First-principles data

The (001) surface of beta-WB in Cmcm (7.8 Å film) was studied in r2SCAN (remark: doubtful: it includes the strain energy of another functional's geometry), where its surface energy γ equals 3.56 J m⁻². Within LDA, a (11-20) slab of rhombohedral InAlBi2 in R-3m (6.4 Å film) (remark: doubtful: it includes the strain energy of another functional's geometry) is found to have a surface energy γ of 0.59 J m⁻².